Task: estimate the one-shot HSE06 on r2SCAN+rVV10 orbitals and geometries result for I41/amd TiO2 (anatase) as a freestanding (100) slab 8 cation layers thick (2 by 1 cell, each surface having taken up 2 NH3 for every 72 Å²) (remark: not checked against measurements; sensitive to the arrangement of H; one-shot gaps come out too wide in this compound; the k-mesh can miss a band edge).
Answer: electron affinity (from the bulk band edge, mean of both faces) 2.79 eV

Task: estimate the one-shot HSE06 on r2SCAN+rVV10 orbitals and geometries result for a freestanding HfO2 membrane with (100) faces and 6 cation layers, derived from the monoclinic P21/c polymorph (27 Å² surface cell, 3 H2O added to each of the top and bottom faces) (remark: not checked against measurements; some molecules are loosely bound and turn easily; sensitive to the arrangement of H; the k-mesh can miss a band edge).
Answer: electron affinity (from the bulk band edge, face with the higher vacuum level) 2.72 eV and electron affinity (from the bulk band edge, face with the lower vacuum level) 1.48 eV

Q: What does HSE06 on r2SCAN+rVV10 geometries give for a freestanding ZrO2 membrane with (001) faces and 6 cation layers, derived from the monoclinic P21/c polymorph (27 Å² surface cell, 2 NH3 added to each of the top and bottom faces) (remark: not checked against measurements; the lowest empty level may be a vacuum state; sensitive to the arrangement of H; the k-mesh can miss a band edge)?
A: The electron affinity (mean of both faces) is 0.68 eV and the calculated band gap (counting any surface states) is 4.42 eV.

Q: What does r2SCAN+rVV10 give for a freestanding Hf0.5Zr0.5O2 membrane with (100) faces and 6 cation layers, derived from the monoclinic P21/c polymorph (Hf/Zr alternating plane by plane, coverage of 2 added O (as peroxide) per 27 Å² on each face) (remark: not checked against measurements; the k-mesh can miss a band edge)?
A: The electron affinity (from the bulk band edge, mean of both faces) is 4.95 eV.

Q: What does one-shot HSE06 on r2SCAN+rVV10 orbitals and geometries give for a freestanding (001)-oriented film of θ-phase Al2O3 (C2/m, 6 cation layers thick) (orientation referred to a 11.8 Å × 2.9 Å × 5.6 Å cell, 2×1 periodic cell, after adsorption of 5 H2O per 34 Å² on each face) (remark: not checked against measurements; some molecules are loosely bound and turn easily; sensitive to the arrangement of H; the k-mesh can miss a band edge)?
A: The electron affinity (from the bulk band edge, mean of both faces) is 0.70 eV.